Calculated properties

diffusion Monte Carlo on cohesion (with LDA's fixed nodes) gives B2 O9 S2 (C2) a DMC cohesive energy of 5.01 eV atom⁻¹.
diffusion Monte Carlo on cohesion (with LDA's fixed nodes) gives aluminum phosphate (I4̄) a DMC cohesive energy of 5.91 eV atom⁻¹.
diffusion Monte Carlo on cohesion (with LDA's fixed nodes) gives rhombohedral gallium fluoride a DMC cohesive energy of 4.48 eV atom⁻¹. When it is measured, the cohesive energy is 4.35 eV per atom (heats of formation).
diffusion Monte Carlo on cohesion (with LDA's fixed nodes) gives aluminum monoxycarbide (Pna2₁) a DMC cohesive energy of 5.80 eV atom⁻¹.
diffusion Monte Carlo on cohesion (with LDA's fixed nodes) predicts that boron oxide-I has a DMC cohesive energy of 6.70 eV atom⁻¹. In experiments on B2O3 (P3121), the cohesive energy is 6.4718 eV per atom (hexagonal, 0 K).
diffusion Monte Carlo on cohesion (with LDA's fixed nodes) predicts that Sr3Al2P4 (C2/c) has a DMC cohesive energy of 3.99 eV atom⁻¹.
diffusion Monte Carlo on cohesion (with LDA's fixed nodes) predicts that Ba2 Ca1 I12 Rb6 (R3̄) has a DMC cohesive energy of 3.14 eV atom⁻¹.
diffusion Monte Carlo on cohesion (with LDA's fixed nodes) gives As3 B24 P1 (R3m) a DMC cohesive energy of 5.81 eV atom⁻¹.
diffusion Monte Carlo on cohesion (with LDA's fixed nodes) predicts that B2 O6 Sc1 Y1 (R3̄) has a DMC cohesive energy of 7.05 eV atom⁻¹.
diffusion Monte Carlo on cohesion (with LDA's fixed nodes) gives Ba1 I6 Mg1 Na2 (Pc) a DMC cohesive energy of 3.00 eV atom⁻¹.
diffusion Monte Carlo on cohesion (with LDA's fixed nodes) gives Sr1 Te4 Y2 (C2/m) a DMC cohesive energy of 4.76 eV atom⁻¹.
diffusion Monte Carlo on cohesion (with LDA's fixed nodes) gives naphthalene (C₁₀H₈) a DMC cohesive energy of 5.30 eV atom⁻¹.
diffusion Monte Carlo on cohesion (with LDA's fixed nodes) gives Li6NI3 (Fm-3m) a DMC cohesive energy of 2.87 eV atom⁻¹.
diffusion Monte Carlo on cohesion (with LDA's fixed nodes) gives B6 S1 (Pmna) a DMC cohesive energy of 5.92 eV atom⁻¹.
diffusion Monte Carlo on cohesion (with LDA's fixed nodes) gives B6As (Pmna) a DMC cohesive energy of 5.62 eV atom⁻¹.
diffusion Monte Carlo on cohesion (with LDA's fixed nodes) gives SiB2CS2 (R3m) a DMC cohesive energy of 5.49 eV atom⁻¹.
diffusion Monte Carlo on cohesion (with LDA's fixed nodes) predicts that rhombohedral aluminum carbide (R3̄m) has a DMC cohesive energy of 5.50 eV atom⁻¹.
diffusion Monte Carlo on cohesion (with LDA's fixed nodes) predicts that C2 N2 O1 Si4 (Pnma) has a DMC cohesive energy of 6.19 eV atom⁻¹.
diffusion Monte Carlo on cohesion (with LDA's fixed nodes) gives CaSiF6 (R-3) a DMC cohesive energy of 5.29 eV atom⁻¹.
diffusion Monte Carlo on cohesion (with LDA's fixed nodes) gives Ba2 Br1 Li1 O6 (Fm3̄m) a DMC cohesive energy of 3.82 eV atom⁻¹.